{"formula": "Al3SnTa2", "sg": "Fmmm", "xc": "r2SCAN-L", "enthalpy of formation [eV/atom]": 0.02}
{"formula": "IrLaPt", "sg": "Imma", "xc": "DFT (LDA)", "enthalpy of formation [eV/atom]": -0.90}